[r²SCAN] Ga2 Mg5 Zn12 in No. 12: plasma frequency = 5.49 eV, rms Fermi velocity = 8.32 ×10⁵ m/s, resistivity times mean free path = 14.7 ×10⁻¹⁶ Ω m², lowest plasma frequency = 5.30 eV, highest plasma frequency = 5.76 eV, resistivity times mean free path along best axis = 14.1 ×10⁻¹⁶ Ω m²